Computed values

* clean Ru(0001), HfCl4 adsorbed on a full inhibitor layer of pentanenitrile (bound by BuCN → C5H8N* + ½ H2; 2.5 per nm²), 1.57 nm² supercell, gas pressure 10 Pa: transition-state theory on optB88-vdW//r2SCAN+rVV10 (remark: not checked against measurements; the inhibitors move aside, over an unknown barrier; with estimated vibrations) log10 of the equilibrium fractional coverage by the intact molecule, ignoring reactions (250 °C) 0.0
* Mo(110), with half a layer of O in threefold hollows (2×1), HfCl4 adsorbed, 1.12 nm² cell, gas at 10 Pa: transition-state theory on rev-vdW-DF2//r2SCAN+rVV10 (remark: not checked against measurements) log10 of the equilibrium fractional coverage by the intact molecule, ignoring reactions (250 °C) 0.0
* a-SiO<sub>2</sub> with a surface OH coverage of 4.1 per nm², Mo(CO)6 adsorbed on a full inhibitor layer of trimethoxy(phenyl)silane (bound by SiPh(OMe)3 + H* → SiC8H11O2* + CH4O; 2.1 per nm²), 1.45 nm² supercell, gas pressure 10 Pa: transition-state theory on HSE06-D3(BJ)//r2SCAN+rVV10 (remark: not checked against measurements; one patch of a glass that a learned potential made; the slab has a lower form; with estimated vibrations) log10 of the equilibrium fractional coverage by the intact molecule, ignoring reactions (250 °C) -6.7
* amorphous Al<sub>2</sub>O<sub>3</sub> with 7.2 OH nm⁻² after the reaction O-H* + WCl<sub>5</sub> → O-WCl<sub>4</sub>* + HCl, H2 adsorbed, 1.11 nm² supercell, gas pressure 10 Pa: transition-state theory on HSE06-D3(BJ)//r2SCAN+rVV10 (remark: not checked against measurements; one patch of a glass that a learned potential made; the precursor's own reaction is doubtful; the slab has a lower form) log10 of the equilibrium fractional coverage by the intact molecule, ignoring reactions (250 °C) -9.8
* a-Si<sub>3</sub>N<sub>4</sub> with an areal density of 4.3 per nm² for NH<sub>2</sub> and 4.3 per nm² for NH, GeH4 adsorbed, 1.16 nm² supercell, gas pressure 10 Pa: transition-state theory on optB88-vdW//r2SCAN+rVV10 (remark: not checked against measurements; one patch of a glass that a learned potential made; the slab has a lower form) log10 of the equilibrium fractional coverage by the intact molecule, ignoring reactions (250 °C) -7.4
* clean Cu(111), HfI4 adsorbed on a full inhibitor layer of acetic acid (bound by AcOH → C2H3O2* + ½ H2; 6.7 per nm²), less one molecule per cell,, 1.48 nm² supercell, gas pressure 10 Pa: transition-state theory on rev-vdW-DF2//r2SCAN+rVV10 (remark: not checked against measurements; with estimated vibrations) log10 of the equilibrium fractional coverage by the intact molecule, ignoring reactions (250 °C) -9.3
* a-HfO<sub>2</sub> with a surface OH coverage of 6.7 per nm², iodoethane adsorbed, 1.19 nm² supercell, gas pressure 10 Pa: transition-state theory on rev-vdW-DF2//r2SCAN+rVV10 (remark: not checked against measurements; one patch of a glass that a learned potential made) log10 of the equilibrium fractional coverage by the intact molecule, ignoring reactions (250 °C) -6.2
* clean (100) surface of TiN, MoCl5 adsorbed on a full inhibitor layer of 1-hexyne (bound by BuCCH → C6H9* + ½ H2; 5.6 per nm²), 1.78 nm² supercell, gas pressure 10 Pa: transition-state theory on optB88-vdW//r2SCAN+rVV10 (remark: not checked against measurements; it binds more strongly between the inhibitors; the adsorbed precursor is ionized, so this holds only at about one per cell; with estimated vibrations) log10 of the equilibrium fractional coverage by the intact molecule, ignoring reactions (400 °C) -4.8
* clean W(110), (cyclopentadienyl)tris(dimethylamido)hafnium adsorbed on a full inhibitor layer of methanesulfonic acid (bound by MeSO3H → CH3SO3* + ½ H2; 6.1 per nm²), less one molecule per cell,, 1.48 nm² supercell, gas pressure 10 Pa: transition-state theory on optB88-vdW//r2SCAN+rVV10 (remark: not checked against measurements; with estimated vibrations) log10 of the equilibrium fractional coverage by the intact molecule, ignoring reactions (250 °C) -6.1